With r²SCAN, we obtain for W3MoS5Te3 in Pm a calculated E_LUMO − E_HOMO of 0.117 eV.

With SevenNet-l3i5 (machine-learned potential), we obtain for the V_O^{0} defect (next to 2 Ge and 1 Hf) in Hf2TiGeO8 in P2/m (vs. pure elements, 24 atoms/cell) a defect formation enthalpy ΔHf of 4.89 eV.

With HSE, we obtain for BaCa2Mg (110) in P4/mmm (8.3 Å thick) an electronic density of states near the Fermi level (within about 0.2 eV) of 1.037 states/eV per atom.

With GFN1-xTB (tight binding), we obtain for 15R-SiC in R3m a calculated largest spacing between adjacent energy levels near the Fermi level of 2.300 eV and a calculated E_LUMO − E_HOMO of 2.300 eV. Experimentally, SiC (R3m) has a band gap of 2.9 eV (15R, 300 K).

Calculations on perovskite GdMnO3 with HSE12 (remark: not the ground state) yield a magnetic moment per atom of 2.20 μ_B/atom.

With vdW-DF-C09, we obtain for the V_Ti^{0} defect (site 2 of 2) in Ti3GeO8 in Cmmm (simulation box of 24 atoms) (remark: doubtful: the moment doesn't fit the electron count, so bands are partly filled on this k-mesh) a total magnetization of the cell of 3.454 μB and a highest spin magnetic moment among all atomic sites of 0.803 μB.

Calculations on the In_Al defect (next to 4 N) in Al5N4As in Cm (substitution level 1/15) with WC yield an electronic density of states near the Fermi level (within about 0.4 eV) of 0.097 states/eV per atom.

With HISS, we obtain for MnAg8Cu2 in C2/m a calculated VBM–CBM gap of 0.00 eV.

With SevenNet-0+D3(BJ) (machine-learned potential), we obtain for the (110) surface of Gd3CuO6 in P-1 (11.8 Å film) (remark: doubtful: the cells may differ in a second way, such as a distortion that only some of them made, so their differences needn't come from the stated change) a surface energy γ of 1.08 J m⁻².

With r2SCAN+D3(BJ), we obtain for VSeSN3Cl2 in P-1 a hole effective mass (harmonic mean over directions) of 2.631 m₀ and a formation energy referenced to the P-1 phases of VS2N3Cl2 and VSe2N3Cl2 of -16.02 meV per atom.

Calculations on RhZnSb (110) in F-43m (4.3 Å thick) with GGA-PBEsol yield a surface energy γ of 1.04 J m⁻².

Calculations on Ba substituting for K (12-fold site) in K3ScV2O8 in P-3m1 (16.7% Ba) with GGA-PBEsol (remark: doubtful: the moment doesn't fit the electron count, so bands are partly filled on this k-mesh) yield a total magnetization of the cell of 0.628 μB and a highest spin magnetic moment among all atomic sites of 0.133 μB.

With r2SCAN+SOC, we obtain for Sc7Rh2Se2 in Imm2 (remark: doubtful: it includes the strain energy of another functional's geometry) an E_form of -1.11 eV per atom.

With PBEsol+DMFT, we obtain for Ti2Ag3AuGa2 in P4mm a largest paramagnetic-state d-shell local moment at long times of 0.612 μB, a maximum equal-time d-shell moment of 1.754 μB and a ratio of the quasiparticle effective mass to the band mass of 1.457.

With HISS, we obtain for Ta3Al2C (001) in P4_132 (7.0 Å thick) a calculated VBM–CBM gap of 0.00 eV.

Calculations on In5GaP6 (100) in C2 (12.3 Å thick) with GGA-PBEsol yield a calculated VBM–CBM gap of 1.14 eV.

Calculations on the Pt_Si defect in Fe5B2Si in I4/mcm (substitution level 1/4) with HSE yield an electronic density of states near the Fermi level (within about 0.4 eV) of 0.271 states/eV per atom, a degree of spin polarisation around EF of -23.05 %, a total magnetization of the cell of 55.31 μB and a highest spin magnetic moment among all atomic sites of 3.079 μB.

Calculations on V2Cr2GaSe8 in Imm2 with GGA-PBEsol yield a mean atomic volume of 19.4 Å³/atom.

With HSE12, we obtain for the Ga_Pd defect (site 2 of 2) in Na2Pd3O4 in Immm (substitution level 1/12) a calculated largest spacing between adjacent energy levels near the Fermi level of 1.688 eV and a calculated E_LUMO − E_HOMO of 0.000 eV.

With MACE-MPA-0 (machine-learned potential), we obtain for the Te_I defect in RbSr2O6I in R-3 (substitution level 1/4) a substitutional energy of -1.99 eV.

With SOGGA, we obtain for Co4PdNi in P3m1 an electronic density of states near the Fermi level (within about 0.2 eV) of 0.883 states/eV per atom, a degree of spin polarisation around EF of -61.94 % and a highest spin magnetic moment among all atomic sites of 1.738 μB.

Calculations on the Se_Mg defect in post-perovskite MgSiO3 (doped with 25% selenium) with HISS yield a calculated largest spacing between adjacent energy levels near the Fermi level of 5.759 eV and a calculated E_LUMO − E_HOMO of 5.759 eV. As measured, undoped MgSiO3 (enstatite, Pbca) has a band gap of 8.8 eV (300 K, normal-incidence specular reflectance).

With DFT-LDA, we obtain for a sheet of ZnAs2F12 in P-1 (1 layer) a calculated VBM–CBM gap of 4.19 eV.

Calculations on the (100) surface of Li2AgAsS4 in I-42m (13.9 Å film) with GAM yield a conduction band minimum below the vacuum level of 4.64 eV.

With r2SCAN+SOC, we obtain for CaPb (110) in P4/mmm (10.1 Å thick) (remark: doubtful: it includes the strain energy of another functional's geometry) a surface energy γ of 0.48 J m⁻².

With r²SCAN, we obtain for a neutral Pt vacancy (site 2 of 3) in WPt5 in Cmmm (36-atom cell) an electronic density of states near the Fermi level (within about 0.4 eV) of 0.802 states/eV per atom.

With rMS-RPBEl, we obtain for SnCoGe (110) in F-43m (18.7 Å thick) (remark: doubtful: it includes the strain energy of another functional's geometry) a surface energy γ of 1.03 J m⁻².

With optB88-vdW, we obtain for Hf2Zr2NbS10 in P-3m1 an electronic density of states near the Fermi level (within about 0.4 eV) of 0.195 states/eV per atom.

With r²SCAN, we obtain for the V_Se^{0} defect in NaLaSe2 in R-3m (simulation box of 52 atoms) (remark: doubtful: the run may have ended in a false, metastable or unconverged electronic or spin state) a mean radial displacement of the defect's first coordination shell (positive outward) of 0.120 angstrom and a largest displacement magnitude among host-lattice atoms of 0.155 angstrom.

With TM, we obtain for a thin film exposing the (0001) face of Cr3N2 (thickness ~7 Å, O replacing the outermost N atoms) an electronic density of states near the Fermi level (within about 0.2 eV) of 1.024 states/eV per atom.

Calculations on the C_N^{0} defect in HgC4N2H4Br2 in C2/m (vs. pure elements, 26 atoms/cell) with HSE06+D3(BJ) (remark: doubtful: it includes the strain energy of another functional's geometry) yield a defect formation enthalpy ΔHf of 2.13 eV.

With PET-OMat-S (machine-learned potential), we obtain for VFe4AlSi2 (11-20) in R-3m (3.9 Å thick) a surface energy γ of 2.22 J m⁻².